DFT results

| Crystal | Symmetry | System | Theory | Result |
|---|---|---|---|---|
| CaNb$_2$O$_6$ | #12 | holes | HSE06+SOC | Seebeck coefficient at 900 K and a carrier concentration of 1e+18 cm⁻³ 846 uV/K; Seebeck coefficient at 900 K and a carrier concentration of 1e+19 cm⁻³ 648 uV/K; Seebeck coefficient at 900 K and a carrier concentration of 1e+20 cm⁻³ 450 uV/K; Seebeck coefficient at 900 K and a carrier concentration of 1e+21 cm⁻³ 260 uV/K |
| Sr$_2$AuP | #11 | - | r2SCAN+rVV10 | maximum phonon frequency 251 cm^-1; maximum ω$_{LO}$(Γ) 251 cm^-1; ⟨ω$_{ph}$⟩ 117 cm^-1; T$_D$ derived from the average phonon frequency 225 K; largest frequency gap in the phonon band structure 6 cm^-1; energy of zero-point lattice vibrations 21.8 meV per atom |
| CsCr$_5$Se$_8$ | #12 | absolute temperature 600 K | r²SCAN | κ$_{lat}$ (a axis) 1.3 W/(m K); b-axis lattice thermal conductivity 2.8 W/(m K); κ$_{ph}$ ∥ c 1.0 W/(m K) |
| CaHfN$_2$ | #166 | absolute temperature 600 K | r²SCAN | κ$_L$ ∥ a (within one 100 nm grain) 6.2 W/(m K); intragranular κ$_{lat}$ along the b axis (grain size 100 nm) 6.2 W/(m K); lattice contribution to the thermal conductivity along c within one grain of size 100 nm 2.7 W/(m K) |